Calculated properties

Crystal  Symmetry  Case  Theory  Result
BaAu₂GaAl  I-4m2, No. 119  (100) surface, 6.7 Å thick film  WC  workfunction 3.3 eV
SrSiO3  R-3m  -  SevenNet-l3i5+D3(BJ) (machine-learned potential)  arithmetic mean of the Voigt and Reuss shear moduli 91.83 GPa; Hill-averaged Young's modulus 222.6 GPa; elastic stiffness coefficient c11 263.5 GPa; elastic stiffness coefficient c12 75.43 GPa; elastic stiffness coefficient c13 24.58 GPa; elastic stiffness coefficient c33 388.6 GPa